Computed values

[optPBE-vdW] monoclinic TaW₂Mo₈ [C2/m, no. 12], (0 0 1) facet, 17.8 Å film: theoretical band gap Eg = 0.0 eV
[PET-MAD-S 1.6 (machine-learned potential)] tetragonal BaPd₂SnSb [P4/nmm, no. 129]: frequency of the lowest Γ-point optical mode (negative values denote imaginary frequencies) = 18.58 cm⁻¹
[r2SCAN] cubic Y₃AlN [Pm-3m, no. 221], Pb on the Al site, 1 in 7: N(E) within ~0.4 eV of EF = 0.403 states/eV per atom
[r2SCAN] Y2Ni4CuAs3 [P-4m2], neutral Y interstitial, 30-atom cell: N(E) within ~0.4 eV of EF = 0.469 states/eV per atom
[HSE06] rutile MgF2 [P42/mnm], (110) surface, 16.4 Å film: E_vac − E_VBM = 10.5 eV
[r2SCAN] infinite-layer CaCuO₂: N(E) within ~0.4 eV of EF = 0.176 states/eV per atom
[PBEsol+DMFT] monoclinic Hf₂VPtSe₆Te₂ [Pm, no. 6]: largest local d moment surviving at long times in the paramagnet = 1.714 Bohr magnetons, largest instantaneous d-electron local moment = 2.268 Bohr magnetons, quasiparticle mass enhancement = 2.588
[PBEsol] trigonal Pd₁₃Tl₉ [P-3m1, no. 164], neutral vacancy on the Pd sublattice (site 4 of 4), 44-atom cell, Tl-rich: defect formation enthalpy ΔHf = 0.1 eV